Relaxed structures from a DFT study of S on Te's site at the perfect screw dislocation in ZnTe (F-43m)

They can include metastable forms and reference structures, such as a clean host or a free molecule. Learned potentials proposed many of the starting structures, and made any amorphous part.

The defect in the dipole's cell (STe287Zn288), relaxed in r2SCAN:
576
Lattice="22.9788 -21.1906 2.1604 22.2197 21.1906 -2.162 0 0 17.2967" pbc="T T T"
Zn 32.449 11.053 -1.019
Te 14.891 10.089 -0.88
Zn 14.908 7.439 -0.758
Te 29.931 10.222 -0.795
Zn 17.395 10.963 -0.701
Te 17.393 13.606 -0.7
Zn 27.397 14.593 -0.667
Te 19.933 6.573 -0.565
Te 27.437 6.678 -0.585
Te 22.414 10.137 -0.604
Zn 24.903 11.049 -0.63
Te 24.901 13.696 -0.583
Zn 19.88 14.513 -0.579
Zn 22.418 7.49 -0.53
Zn 19.961 3.927 -0.374
Zn 27.44 4.038 -0.4
Te 19.86 17.158 -0.437
Zn 22.335 18.077 -0.39
Te 24.98 3.104 -0.309
Te 22.236 20.72 -0.106
Zn 25.076 0.47 0.038
Te 22.624 -0.472 0.055
Te 30.08 -0.335 0.113
Zn 17.658 0.374 0.057
Te 15.214 -0.557 0.151
Zn 22.715 -3.116 0.338
Te 6.104 3.155 0.339
Te 27.781 -3.909 0.445
Zn 30.295 -3.028 0.54
Zn 38.702 3.83 0.497
Zn 15.236 -3.173 0.559
Zn 8.554 4.102 0.639
Zn 35.619 0.41 0.838
Te 36.108 3.04 0.844
Te 8.593 6.726 0.762
Te 32.829 -7.474 0.854
Zn 12.749 -6.67 0.965
Te 12.746 -4.038 0.969
Zn 33.722 7.502 1.001
Te 11.116 10.153 1.018
Zn 35.349 -6.64 1.126
Te 35.35 -3.994 1.075
Zn 11.127 7.501 1.125
Te 33.712 10.149 1.1
Zn 31.245 4.039 1.249
Zn 13.632 10.996 1.244
Te 10.226 -7.489 1.25
Te 31.21 6.672 1.309
Te 13.69 2.946 1.411
Te 16.163 6.533 1.444
Zn 28.669 11.088 1.395
Zn 16.13 14.496 1.442
Zn 7.665 -3.085 1.544
Zn 37.843 -3.143 1.523
Te 18.656 10.085 1.478
Te 26.173 10.189 1.524
Te 28.673 13.734 1.466
Zn 16.176 3.871 1.636
Te 23.688 6.627 1.644
Zn 18.658 7.436 1.572
Zn 26.171 7.545 1.576
Zn 21.146 10.997 1.553
Te 21.144 13.645 1.581
Zn 23.631 14.556 1.595
Te 5.154 -3.944 1.66
Te 28.758 3.172 1.743
Te 23.606 17.204 1.747
Te 21.244 3.053 1.826
Zn 23.714 3.984 1.83
Te 37.819 -0.526 1.981
Te 7.422 -0.415 1.967
Zn 40.271 0.405 2.04
Zn 2.47 0.467 2.069
Te 18.916 -0.514 2.244
Te 26.344 -0.422 2.232
Zn 13.821 0.314 2.209
Zn 21.37 0.419 2.187
Zn 28.77 0.562 2.21
Zn 24.071 -17.211 2.448
Zn 9.684 0.694 2.444
Te 21.598 -18.142 2.46
Te 23.994 -3.982 2.523
Zn 18.974 -3.156 2.535
Zn 4.832 4.039 2.515
Te 24.056 -14.565 2.632
Zn 26.479 -3.068 2.565
Te 40.042 3.011 2.595
Zn 19.006 -13.771 2.709
Zn 26.541 -13.645 2.694
Zn 21.514 -10.2 2.721
Te 21.521 -7.548 2.692
Zn 24.01 -6.633 2.677
Te 16.499 -4.069 2.712
Te 16.504 -14.687 2.85
Te 19.021 -11.116 2.799
Te 26.549 -10.997 2.75
Te 29.056 -7.44 2.805
Zn 16.507 -6.707 2.824
Te 31.589 -3.899 2.785
Te 9.866 3.255 2.831
Zn 29.045 -10.091 2.881
Zn 14.01 -10.214 3.028
Zn 31.57 -6.567 2.97
Te 14.008 -7.571 3.09
Te 34.331 -0.488 3.137
Zn 35.006 4.023 3.085
Te 34.975 6.653 3.149
Zn 11.505 -3.09 3.162
Zn 34.134 -3.139 3.225
Te 36.603 -7.548 3.329
Te 12.392 6.584 3.344
Zn 32.449 11.05 3.306
Te 11.646 -0.498 3.435
Te 14.889 10.091 3.441
Zn 8.965 -6.578 3.459
Te 32.439 3.295 3.526
Zn 12.441 3.93 3.459
Zn 29.94 7.54 3.515
Te 29.941 10.188 3.518
Te 8.975 -3.92 3.632
Zn 14.907 7.441 3.564
Zn 17.393 10.965 3.619
Te 17.389 13.61 3.615
Te 39.095 -4.055 3.701
Te 27.443 6.676 3.735
Te 22.415 10.136 3.72
Zn 24.905 11.047 3.695
Te 24.903 13.695 3.741
Zn 19.878 14.515 3.742
Zn 27.398 14.593 3.657
Te 19.934 6.572 3.758
Zn 22.419 7.49 3.795
Zn 41.573 -3.15 3.892
Zn 3.87 -3.077 3.864
Zn 32.265 0.756 3.891
Te 17.485 3 3.864
Zn 27.47 4.043 3.9
Te 19.856 17.161 3.883
Zn 22.334 18.078 3.933
Te 25.001 3.107 4.007
Zn 19.961 3.926 3.951
Te 41.502 -0.508 4.189
Te 3.73 -0.431 4.192
Zn 43.958 0.419 4.248
Zn 6.165 0.538 4.186
Te 22.238 20.721 4.219
Zn 36.59 0.329 4.297
Te 22.632 -0.467 4.377
Te 30.045 -0.405 4.429
Zn 17.657 0.374 4.381
Zn 25.087 0.473 4.358
Te 15.213 -0.557 4.474
Te 25.346 -18.088 4.584
Zn 20.31 -17.261 4.653
Te 20.243 -4.028 4.709
Zn 22.721 -3.11 4.66
Te 6.101 3.154 4.663
Te 20.296 -14.614 4.845
Zn 22.786 -13.701 4.805
Te 27.765 -3.932 4.768
Zn 38.757 3.883 4.843
Te 27.809 -14.512 4.857
Te 22.788 -11.052 4.879
Zn 25.279 -10.14 4.903
Te 25.283 -7.49 4.854
Zn 20.261 -6.674 4.852
Zn 27.778 -6.588 4.939
Zn 15.236 -3.174 4.882
Zn 30.28 -3.081 4.882
Zn 17.775 -10.222 4.979
Te 17.772 -7.578 4.974
Zn 8.552 4.1 4.963
Zn 15.283 -13.742 5.056
Zn 30.296 -13.606 5.059
Te 30.308 -10.967 5.068
Te 36.277 2.955 5.08
Te 8.591 6.723 5.086
Te 15.274 -11.095 5.16
Te 32.826 -7.484 5.181
Zn 32.827 -10.136 5.297
Zn 12.749 -6.671 5.288
Te 12.746 -4.039 5.292
Te 11.113 10.147 5.344
Zn 11.124 7.497 5.449
Zn 33.722 7.532 5.361
Te 33.712 10.171 5.439
Zn 35.35 -6.663 5.465
Te 35.349 -4.028 5.452
Te 10.226 -7.491 5.575
Zn 13.631 10.982 5.572
Te 13.69 2.946 5.736
Te 31.199 6.719 5.677
Zn 28.677 11.074 5.708
Zn 31.153 4.098 5.782
Te 16.162 6.535 5.768
Te 18.655 10.083 5.797
Te 26.177 10.185 5.846
Te 28.676 13.725 5.786
Zn 16.132 14.475 5.771
Zn 37.85 -3.177 5.866
Zn 7.666 -3.085 5.868
Zn 18.659 7.434 5.894
Zn 26.177 7.541 5.903
Zn 21.146 10.996 5.876
Te 21.143 13.644 5.901
Zn 23.631 14.555 5.918
Te 5.155 -3.944 5.984
Zn 16.177 3.872 5.961
Te 23.693 6.625 5.967
Te 21.252 3.055 6.147
Te 28.711 3.151 6.09
Zn 23.726 3.982 6.148
Te 23.607 17.203 6.069
Te 7.422 -0.415 6.291
Te 37.848 -0.574 6.377
Zn 40.281 0.374 6.401
Zn 2.473 0.467 6.393
Zn 13.822 0.315 6.533
Zn 21.373 0.42 6.509
Zn 28.786 0.536 6.55
Te 18.918 -0.512 6.567
Te 26.347 -0.428 6.555
Te 21.598 -18.136 6.778
Zn 24.073 -17.21 6.77
Te 23.99 -3.983 6.846
Zn 9.684 0.693 6.768
Zn 4.829 4.037 6.84
Zn 18.976 -3.153 6.858
Zn 26.474 -3.074 6.89
Te 40.074 2.999 6.926
Te 24.056 -14.564 6.955
Zn 19.035 -13.749 7.038
Zn 26.541 -13.647 7.018
Zn 21.524 -10.191 7.047
Te 21.523 -7.542 7.017
Zn 24.011 -6.632 7.002
Te 16.5 -4.064 7.036
Te 19.033 -11.099 7.125
Te 26.546 -11.001 7.074
Te 29.05 -7.45 7.13
Zn 16.511 -6.702 7.149
Te 31.578 -3.919 7.118
Te 16.54 -14.648 7.174
Zn 29.042 -10.098 7.206
Te 9.864 3.254 7.156
Zn 31.563 -6.579 7.298
Te 34.256 -0.497 7.338
Zn 14.016 -10.203 7.358
Te 14.01 -7.562 7.417
Zn 35.039 3.927 7.36
Te 34.992 6.582 7.448
Zn 11.505 -3.091 7.487
Zn 34.107 -3.09 7.593
Zn 32.448 11.06 7.643
Te 36.605 -7.566 7.664
Te 12.39 6.582 7.669
Zn 8.965 -6.58 7.784
Te 11.646 -0.498 7.759
Zn 12.439 3.929 7.784
Te 14.887 10.087 7.772
Te 32.46 3.254 7.931
Zn 14.905 7.438 7.891
Zn 29.925 7.575 7.869
Te 29.934 10.213 7.857
Zn 17.395 10.95 7.943
Te 17.396 13.59 7.938
Te 39.103 -4.082 8.036
Te 8.975 -3.922 7.957
Te 22.416 10.135 8.043
Zn 24.907 11.045 8.018
Zn 27.4 14.586 7.979
Te 19.935 6.573 8.082
Te 27.44 6.673 8.066
Zn 22.422 7.487 8.119
Te 24.902 13.693 8.064
Zn 19.88 14.508 8.067
Zn 41.575 -3.159 8.222
Zn 3.871 -3.078 8.187
Te 17.49 3.002 8.188
Zn 27.449 4.037 8.248
Te 19.865 17.151 8.206
Zn 32.286 0.692 8.31
Te 24.987 3.102 8.34
Zn 19.969 3.927 8.275
Zn 22.338 18.075 8.256
Te 41.524 -0.519 8.534
Te 3.731 -0.432 8.517
Zn 6.165 0.538 8.51
Te 22.246 20.717 8.55
Zn 36.405 0.316 8.612
Zn 43.972 0.419 8.582
Te 22.629 -0.47 8.7
Zn 17.659 0.375 8.705
Zn 25.085 0.466 8.68
Te 15.215 -0.555 8.799
Te 30.023 -0.418 8.776
Te 25.343 -18.088 8.91
Zn 20.328 -17.263 8.988
Te 20.239 -4.03 9.033
Zn 22.716 -3.113 8.984
Te 6.1 3.153 8.989
Zn 22.791 -13.701 9.133
Te 27.752 -3.942 9.093
Te 20.306 -14.615 9.174
Te 27.807 -14.514 9.182
Te 22.789 -11.053 9.205
Zn 25.279 -10.143 9.229
Te 25.278 -7.494 9.18
Zn 20.259 -6.676 9.177
Zn 15.238 -3.171 9.208
Zn 30.264 -3.087 9.207
Zn 38.765 3.86 9.163
Zn 17.773 -10.225 9.305
Te 17.77 -7.58 9.3
Zn 27.772 -6.594 9.264
Zn 8.551 4.099 9.288
Zn 15.286 -13.752 9.379
Zn 30.294 -13.61 9.384
Te 30.305 -10.971 9.393
Te 36.276 2.942 9.411
Te 8.59 6.722 9.412
Te 15.272 -11.104 9.486
Te 32.823 -7.491 9.508
Zn 32.824 -10.141 9.623
Zn 12.75 -6.667 9.616
Te 12.747 -4.036 9.618
Zn 33.736 7.49 9.667
Te 11.111 10.146 9.67
Zn 35.348 -6.67 9.794
Te 35.345 -4.041 9.78
Zn 11.123 7.497 9.775
Te 33.717 10.141 9.755
Te 10.226 -7.483 9.905
Zn 13.627 10.988 9.901
Te 31.201 6.715 10.009
Zn 28.671 11.08 10.048
Te 13.69 2.946 10.059
Te 16.163 6.532 10.093
Te 18.655 10.083 10.126
Te 28.673 13.729 10.116
Zn 16.134 14.456 10.087
Zn 37.842 -3.182 10.187
Zn 7.665 -3.086 10.193
Zn 31.168 4.096 10.155
Zn 18.659 7.434 10.219
Zn 26.174 7.54 10.232
Te 26.174 10.185 10.174
Zn 21.146 10.995 10.2
Te 21.143 13.642 10.228
Zn 23.631 14.554 10.241
Te 5.155 -3.949 10.307
Zn 16.177 3.87 10.284
Te 23.691 6.623 10.295
Te 28.718 3.15 10.425
Te 23.606 17.202 10.395
Te 21.254 3.054 10.477
Zn 23.729 3.98 10.487
Te 37.807 -0.579 10.634
Te 7.422 -0.416 10.616
Zn 40.244 0.364 10.717
Zn 2.477 0.467 10.721
Zn 21.373 0.419 10.834
Te 18.918 -0.513 10.892
Te 26.33 -0.432 10.883
Zn 13.821 0.315 10.857
Zn 28.763 0.534 10.88
Te 21.603 -18.138 11.116
Zn 24.075 -17.211 11.101
Zn 9.684 0.693 11.093
Te 23.982 -3.987 11.172
Zn 18.975 -3.155 11.185
Zn 26.466 -3.077 11.213
Zn 4.83 4.038 11.166
Te 24.057 -14.565 11.284
Zn 26.541 -13.648 11.344
Te 21.52 -7.546 11.342
Zn 24.008 -6.636 11.327
Te 40.048 2.987 11.27
Zn 19.03 -13.757 11.363
Te 19.03 -11.105 11.45
Te 26.545 -11.002 11.4
Zn 21.521 -10.195 11.372
Te 16.5 -4.067 11.361
Te 31.571 -3.92 11.438
Te 16.537 -14.665 11.498
Zn 29.04 -10.099 11.531
Te 29.046 -7.452 11.454
Zn 16.509 -6.705 11.475
Te 9.865 3.254 11.479
Zn 31.559 -6.577 11.62
Zn 14.013 -10.21 11.682
Te 14.008 -7.569 11.742
Te 34.255 -0.498 11.688
Zn 35.045 3.901 11.708
Zn 11.505 -3.09 11.813
Te 34.989 6.564 11.774
Zn 34.104 -3.092 11.91
Te 36.598 -7.561 11.999
Te 12.392 6.582 11.993
Zn 32.449 11.046 11.957
Zn 8.963 -6.577 12.113
Te 11.646 -0.498 12.084
Zn 12.441 3.929 12.108
Te 14.89 10.086 12.094
Zn 14.907 7.437 12.215
Zn 29.93 7.555 12.203
Te 29.936 10.199 12.186
Te 39.117 -4.109 12.331
Te 8.974 -3.92 12.283
Te 32.46 3.257 12.319
Zn 17.394 10.961 12.272
Zn 24.903 11.047 12.343
Te 17.391 13.602 12.272
Zn 27.395 14.595 12.304
Te 19.933 6.572 12.407
Te 27.44 6.672 12.395
Zn 22.418 7.489 12.443
Te 22.413 10.136 12.368
Te 24.901 13.695 12.389
Zn 19.878 14.512 12.392
Zn 41.575 -3.161 12.539
Zn 3.87 -3.079 12.51
Te 17.485 2.999 12.511
Te 19.856 17.156 12.535
Zn 32.274 0.692 12.626
Zn 19.961 3.926 12.598
Zn 27.482 4.036 12.592
Zn 22.331 18.075 12.582
Te 25.008 3.105 12.675
Te 41.506 -0.527 12.845
Te 3.733 -0.432 12.843
Zn 6.166 0.538 12.836
Zn 43.952 0.412 12.901
Te 22.238 20.717 12.869
Te 22.627 -0.47 13.028
Zn 36.444 0.262 12.95
Zn 17.658 0.373 13.029
Zn 25.08 0.47 13.011
Te 15.214 -0.558 13.123
Te 30.009 -0.413 13.1
Te 25.344 -18.089 13.239
Zn 20.306 -17.275 13.321
Zn 22.717 -3.113 13.312
Te 6.103 3.154 13.313
Te 20.239 -4.032 13.36
Te 27.747 -3.942 13.416
Te 20.297 -14.624 13.501
Te 27.807 -14.513 13.509
Zn 22.784 -13.706 13.458
Te 22.785 -11.057 13.531
Te 25.276 -7.495 13.505
Zn 20.257 -6.679 13.503
Zn 15.236 -3.175 13.532
Zn 30.255 -3.077 13.518
Zn 38.703 3.844 13.511
Zn 17.769 -10.231 13.629
Zn 25.276 -10.144 13.554
Te 17.769 -7.585 13.625
Zn 27.771 -6.594 13.587
Zn 8.554 4.101 13.612
Zn 15.279 -13.765 13.7
Zn 30.294 -13.607 13.71
Te 30.305 -10.968 13.719
Te 8.593 6.724 13.736
Te 15.27 -11.114 13.809
Te 32.821 -7.484 13.831
Te 36.219 2.907 13.79
Zn 32.824 -10.135 13.948
Zn 12.748 -6.672 13.94
Te 12.746 -4.04 13.942
Zn 33.72 7.494 13.982
Te 11.115 10.15 13.993
Zn 35.335 -6.639 14.122
Te 35.345 -4.008 14.107
Zn 11.126 7.5 14.098
Te 33.714 10.14 14.076
Te 10.225 -7.494 14.225
Zn 13.632 10.99 14.221
Te 31.203 6.687 14.348
Zn 37.879 -3.162 14.45
Te 13.69 2.946 14.384
Te 16.163 6.533 14.417
Zn 28.667 11.09 14.362
Te 28.672 13.736 14.437
Zn 16.135 14.49 14.424
Zn 7.664 -3.084 14.518
Zn 18.658 7.436 14.544
Te 18.655 10.085 14.452
Te 26.172 10.189 14.496
Zn 21.145 10.997 14.526
Te 5.154 -3.943 14.632
Zn 16.176 3.87 14.608
Zn 31.248 4.061 14.609
Te 23.687 6.626 14.617
Zn 26.169 7.545 14.555
Te 21.142 13.644 14.553
Zn 23.63 14.556 14.567
Te 23.605 17.204 14.719
Te 21.245 3.053 14.797
Te 28.759 3.158 14.778
Zn 23.715 3.983 14.801
Te 7.423 -0.414 14.941
Te 37.757 -0.646 14.987
Zn 40.158 0.302 15.014
Zn 2.471 0.465 15.043
Te 18.915 -0.516 15.217
Te 26.332 -0.427 15.211
Zn 13.822 0.314 15.181
Zn 21.369 0.418 15.159
Zn 28.762 0.544 15.214
Te 21.593 -18.144 15.444
Zn 24.066 -17.213 15.426
Zn 9.685 0.694 15.417
Te 23.989 -3.985 15.499
Zn 18.973 -3.158 15.509
Zn 26.473 -3.071 15.541
Zn 4.832 4.04 15.488
Te 24.054 -14.566 15.609
Te 40.026 2.954 15.585
Zn 19.018 -13.767 15.688
Zn 26.539 -13.645 15.669
Te 26.548 -10.997 15.725
Zn 21.516 -10.199 15.697
Te 21.52 -7.549 15.667
Zn 24.008 -6.635 15.653
Te 16.498 -4.071 15.686
Te 31.58 -3.89 15.75
Te 16.523 -14.68 15.823
Te 19.024 -11.114 15.775
Te 29.054 -7.438 15.779
Zn 16.507 -6.71 15.799
Te 9.867 3.255 15.804
Zn 29.043 -10.089 15.856
Zn 31.568 -6.557 15.942
Zn 14.012 -10.218 16.004
Te 34.276 -0.339 16.03
Te 14.007 -7.575 16.066
Zn 11.505 -3.09 16.135
Zn 34.779 3.867 16.052
Te 34.941 6.531 16.094
Zn 34.082 -2.973 16.191
Te 36.608 -7.558 16.308
Te 12.393 6.583 16.317
Zn 8.964 -6.579 16.432
Te 11.647 -0.498 16.408
Zn 12.441 3.93 16.432
S 32.402 3.266 16.543
Zn 29.922 7.59 16.504
Te 8.975 -3.921 16.605
Te 39.098 -4.071 16.674
Zn 3.869 -3.078 16.836
Zn 32.236 0.958 16.77
Te 17.485 3 16.836
Zn 41.565 -3.161 16.873
Te 41.496 -0.517 17.153
Te 3.73 -0.431 17.166
Zn 43.949 0.412 17.22
Zn 6.165 0.539 17.159
Te 25.346 -18.089 17.559
Zn 20.281 -17.286 17.643
Te 20.237 -4.037 17.683
Te 20.289 -14.632 17.824
Te 27.81 -14.511 17.831
Zn 22.778 -13.707 17.782
Te 25.289 -7.484 17.828
Zn 20.252 -6.685 17.826
Te 22.787 -11.056 17.853
Zn 25.279 -10.136 17.877
Te 17.763 -7.596 17.948
Zn 27.785 -6.57 17.911
Zn 15.252 -13.799 18.018
Zn 30.297 -13.603 18.032
Te 30.31 -10.963 18.041
Zn 17.755 -10.245 17.952
Te 15.253 -11.139 18.133
Zn 32.829 -10.128 18.269
